Calculated properties

formula & space group & method & result \\
\hline
tetragonal Tb$_2$Fe$_3$Si$_5$ & P4/mnc & r2SCAN & 5d orbital population per Tb atom (occupied states) 2.5; centroid of the occupied Tb 5d PDOS (E$_F$ = 0) -3.11 eV; 3d orbital population per Fe atom (occupied states) 7.1; centroid of the occupied Fe 3d PDOS (E$_F$ = 0) -1.90 eV; 3p orbital population per Si atom (occupied states) 2.8; centroid of the occupied Si 3p PDOS (E$_F$ = 0) -3.97 eV \\
tetragonal TbCoSi$_3$ & I4mm & r2SCAN & avg. Im ε$_{inter}$ for λ from 800 to 2500 nm 30 \\
tetragonal Sc$_2$FeRh$_5$B$_2$ & P4/mbm & r2SCAN & CIELAB lightness L* 78; CIELAB a* -1; CIELAB b* 4; colour coordinate C* (CIELAB) 4 \\
triclinic C$_{19}$H$_{13}$NO & P$\bar{1}$ & r²SCAN+rVV10 & average Bader volume of C 10.4 Å^3; average Bader volume of H 6.3 Å^3; average Bader volume of O 18.3 Å^3; average Bader volume of N 11.3 Å^3 \\